First-principles data

An In atom (bonded to 6 O at 2.06 to 2.30 Å) in amorphous InGaZnO4 (cooled at 270 K/ps) (defect-free, quenched sample 2) was studied in LAK on r²SCAN geometries (remark: such values missed their lab check, which had only other elements; a learned potential made the glass), where its ¹¹⁵In NMR quadrupolar coupling parameter C_Q equals 180 MHz.
Within HSE06 on r²SCAN geometries, an In atom (bonded to 6 O; 3.07 Å from the defect) at interstitial H (charge -1; as a hydroxyl; nearest metals Zn at 2.2 Å, In at 2.6 Å, Zn at 2.9 Å, In at 3.1 Å and In at 3.1 Å) in amorphous In-Zn mixed oxide with a molar In-to-Zn ratio of 2:1 (remark: such values missed their lab check, which had only other elements; a learned potential made the glass; the structure isn't a minimum in HSE06; it may ionize in a larger cell; metals trap two of the electrons, and in HSE06 such forms are almost never as stable as charge +1; includes a lasting rearrangement of the glass) is found to have a ¹¹⁵In NMR quadrupolar coupling parameter C_Q of -133 MHz.
Within DFT (r2SCAN), an In atom (bonded to 6 O; 2.66 Å from the defect) at interstitial H (charge +1; as a hydroxyl; nearest metals In at 2.7 Å, In at 2.7 Å, In at 2.8 Å, In at 3.0 Å and In at 3.1 Å) in amorphous In-Ga-Zn oxide (In:Ga:Zn = 4:1:1) (remark: such values missed their lab check, which had only other elements; a learned potential made the glass; the structure isn't a minimum in HSE06; includes a lasting rearrangement of the glass) is found to have a ¹¹⁵In NMR quadrupolar coupling parameter C_Q of 146 MHz and a quadrupolar asymmetry of 0.69.
An In atom (bonded to 6 O; to 5 O without the defect; 3.86 Å from the defect) at an O vacancy holding one H (charge +1; as H on metal; the missing O was bonded to 1 Ga and 2 Zn; nearest metals Ga at 1.9 Å, Zn at 2.0 Å, Zn at 2.3 Å, In at 3.0 Å and Ga at 3.4 Å) in amorphous In-Ga-Zn oxide (In:Ga:Zn = 5:1:3) was studied in HSE06 on r²SCAN geometries (remark: such values missed their lab check, which had only other elements; a learned potential made the glass; the sign means little, as η is near 1), where its ¹¹⁵In NMR quadrupolar coupling parameter C_Q equals -202 MHz.
Within DFT (r2SCAN), an In atom (bonded to 5 O; 2.98 Å from the defect) at an O vacancy holding two H (charge +2; as one H on metal and a hydroxyl; the missing O was bonded to 1 In and 2 Zn; nearest metals Zn at 1.9 Å, In at 2.2 Å, Zn at 2.4 Å, In at 3.1 Å and Zn at 3.6 Å) in amorphous InGaZnO_x (In/Ga/Zn molar ratio 2/1/3) (remark: such values missed their lab check, which had only other elements; a learned potential made the glass) is found to have a ¹¹⁵In NMR quadrupolar coupling parameter C_Q of -273 MHz and a quadrupolar asymmetry of 0.58.
An In atom (bonded to 5 O; 3.80 Å from the defect) at an O vacancy (charge 0; the missing O was bonded to 3 In; nearest metals In at 1.5 Å, In at 2.1 Å, In at 2.5 Å, Zn at 2.8 Å and Zn at 3.3 Å) in amorphous InGaZnO_x (In/Ga/Zn molar ratio 4/2/3) was studied in DFT (r2SCAN) (remark: such values missed their lab check, which had only other elements; a learned potential made the glass), where its ¹¹⁵In NMR quadrupolar coupling parameter C_Q equals -231 MHz and its quadrupolar asymmetry equals 0.43.
An In atom (bonded to 5 O at 2.13 to 2.31 Å) in amorphous In-Zn mixed oxide with a molar In-to-Zn ratio of 1:1 (defect-free, quenched sample 3) was studied in LAK on r²SCAN geometries (remark: such values missed their lab check, which had only other elements; a learned potential made the glass), where its ¹¹⁵In NMR quadrupolar coupling parameter C_Q equals 135 MHz.
An In atom (bonded to 6 O at 2.03 to 2.33 Å) in amorphous In-Ga mixed oxide with a molar In-to-Ga ratio of 3:1 (defect-free, quenched sample 1) was studied in r²SCAN with semicore states (remark: such values missed their lab check, which had only other elements; a learned potential made the glass), where its ¹¹⁵In NMR quadrupolar coupling parameter C_Q equals 213 MHz.
Within DFT (r2SCAN), an In atom (bonded to 6 O; 2.62 Å from the defect) at interstitial H (charge +1; as a hydroxyl; nearest metals In at 2.6 Å, In at 2.7 Å, In at 2.7 Å, Zn at 2.8 Å and Ga at 3.2 Å) in amorphous In-Ga-Zn oxide (In:Ga:Zn = 2:1:1) (remark: such values missed their lab check, which had only other elements; a learned potential made the glass) is found to have a ¹¹⁵In NMR quadrupolar coupling parameter C_Q of 143 MHz and a quadrupolar asymmetry of 0.80.
An In atom (bonded to 6 O; 3.70 Å from the defect) at an O vacancy holding one H (charge +1; as H on metal; the missing O was bonded to 2 In and 1 Zn; nearest metals In at 1.9 Å, Zn at 2.3 Å, In at 2.6 Å, Ga at 2.9 Å and Ga at 3.3 Å) in amorphous InGaZnO_x (In/Ga/Zn molar ratio 3/2/1) was studied in DFT (r2SCAN) (remark: such values missed their lab check, which had only other elements; a learned potential made the glass; includes a lasting rearrangement of the glass; the sign means little, as η is near 1), where its ¹¹⁵In NMR quadrupolar coupling parameter C_Q equals -159 MHz and its quadrupolar asymmetry equals 0.90.
An In atom (bonded to 6 O at 2.09 to 2.32 Å) in amorphous InGaZnO_x (In/Ga/Zn molar ratio 2/1/2) (defect-free, quenched sample 2) was studied in DFT (r2SCAN) (remark: such values missed their lab check, which had only other elements; a learned potential made the glass), where its ¹¹⁵In NMR quadrupolar coupling parameter C_Q equals 174 MHz and its quadrupolar asymmetry equals 0.25.
Within HSE06 on r²SCAN geometries, an In atom (with a share of the trapped electrons; neighbours O at 2.10, 2.33, 2.44 and 2.46 Å; nearest metal Zn at 2.66 Å; 3.22 Å from the defect) at interstitial H (charge -1; as a hydroxyl; nearest metals In at 2.5 Å, Zn at 2.5 Å, In at 2.9 Å, Zn at 3.0 Å and In at 3.2 Å) in amorphous InGaZnO_x (In/Ga/Zn molar ratio 2/2/1) (remark: such values missed their lab check, which had only other elements; a learned potential made the glass; metals trap two of the electrons, and in HSE06 such forms are almost never as stable as charge +1; includes a lasting rearrangement of the glass) is found to have a ¹¹⁵In NMR quadrupolar coupling parameter C_Q of -380 MHz and a quadrupolar asymmetry of 0.72.
Within LAK on r²SCAN geometries, an In atom (bonded to 5 O at 2.08 to 2.36 Å) in amorphous InGaZnO_x (In/Ga/Zn molar ratio 3/1/1) (defect-free, quenched sample 4) (remark: such values missed their lab check, which had only other elements; a learned potential made the glass) is found to have a ¹¹⁵In NMR quadrupolar coupling parameter C_Q of -168 MHz.
Within LAK on r²SCAN geometries, an In atom (bonded to 6 O at 2.10 to 2.25 Å) in In2O3 with an amorphous structure (defect-free, quenched sample 4) (remark: such values missed their lab check, which had only other elements; a learned potential made the glass) is found to have a ¹¹⁵In NMR quadrupolar coupling parameter C_Q of 120 MHz.
Within DFT (r2SCAN), an In atom (bonded to 5 O; 3.02 Å from the defect) at interstitial H (charge -1; as a hydroxyl; nearest metals Zn at 2.4 Å, Ga at 2.5 Å, Zn at 2.6 Å, In at 2.8 Å and In at 3.0 Å) in amorphous In-Ga-Zn oxide (In:Ga:Zn = 5:1:6) (remark: such values missed their lab check, which had only other elements; a learned potential made the glass; it may ionize in a larger cell; metals trap two of the electrons, and in HSE06 such forms are almost never as stable as charge +1) is found to have a ¹¹⁵In NMR quadrupolar coupling parameter C_Q of 227 MHz and a quadrupolar asymmetry of 0.36.
Within HSE06 on r²SCAN geometries, an In atom (bonded to 6 O at 2.09 to 2.31 Å) in amorphous InGaZnO_x (In/Ga/Zn molar ratio 10/1/1) (defect-free, quenched sample 1) (remark: such values missed their lab check, which had only other elements; a learned potential made the glass; the sign means little, as η is near 1) is found to have a ¹¹⁵In NMR quadrupolar coupling parameter C_Q of 62 MHz.